DFT results

Calculations on the reaction cyclo[CH(O)CHCHCHCH]* → CHCHCHCHCHO* on Pt(111) with harmonic transition-state theory on rev-vdW-DF2 (remark: this method missed its lab check on barriers) yield a log10 of the forward rate constant in s⁻¹ (200 °C) of 5.0, a log10 of the forward rate constant in s⁻¹ (300 °C) of 6.6, a log10 of the forward rate constant in s⁻¹ (400 °C) of 7.6 and a log10 of the backward rate constant in s⁻¹ (300 °C) of 3.6.

Calculations on an Au-for-Zn substitution (Au_{Zn}) in ordered Mg0.5Zn0.5Se (P-4m2, tetragonal) (an ordered alloy) with DD-RSH-CAM yield a distance from the Au atom to its nearest neighbour, Se (charge +1) of 2.50 Å, a displacement of the Au atom from the lattice site (charge +1) of 0.19 Å, a distance from the Au atom to its nearest neighbour, Se (charge 0) of 2.48 Å, a displacement of the Au atom from the lattice site (charge 0) of 0.38 Å, a distance from the Au atom to its nearest neighbour, Se (charge -1) of 2.51 Å and a displacement of the Au atom from the lattice site (charge -1) of 0.45 Å.